{"formula": "c-Zr₃N₄", "case": "Mg_Zr, 1 in every 12 substituted", "xc": "LDA", "remark": "doubtful: it includes the strain energy of another functional's geometry", "substitutional energy [eV]": 4.38}